Crystal & Symmetry & Case & Theory & Remark & ΔE$_{sub}$ [eV] \\
\hline
orthorhombic Y$_{2}$Ir$_{3}$PtSi$_{4}$ & C222 & tin at the silicon position (site 3 of 3), 1 of 12 replaced & r2SCAN & - & 1.53 \\
trigonal TiSn$_{4}$S$_{5}$Se$_{5}$ & P3m1 & bromine at the selenium position (site 3 of 5), 1 of 15 replaced & r2SCAN & doubtful: it includes the strain energy of another functional's geometry & -0.14 \\
TiVMo2N4 & P3m1 & Sn substituting for V, 1 in 4 & LDA & doubtful: it includes the strain energy of another functional's geometry & 5.75 \\
monoclinic Rb$_{4}$AuI$_{2}$Cl & P2/m & fluorine at the chlorine position, 1 of 4 replaced & WC & doubtful: it includes the strain energy of another functional's geometry & -0.79 \\